DFT results

TASK gives substitutional Al on an In site near the amorphous HfO₂/amorphous In₃GaZn₂O₈ interface (1.5 Å into the amorphous In3GaZn2O8 from interface 1) (remark: one site in one model; one charge is only metastable; the glass itself may hold the carrier; includes a wider rearrangement of the stack; the same calculation in HSE06 missed its lab check) a (+2/+1) charge transition level above the a-In₃GaZn₂O₈ VBM of -0.18 eV and a (+2/0) charge transition level above the a-In₃GaZn₂O₈ VBM of -0.27 eV.
TASK gives H_i near the a-Al₂O₃/a-In₃GaZn₂O₈ interface (3.2 Å into the amorphous Al2O3 from interface 1, bonded to 1 O at charge +1, bonded to 2 Al + 1 Zn at charge -1) (remark: one site in one model; one charge is only metastable; its depth differs with its charge; the same calculation in HSE06 missed its lab check) a (+1/-1) charge transition level above the a-In₃GaZn₂O₈ VBM of 3.07 eV.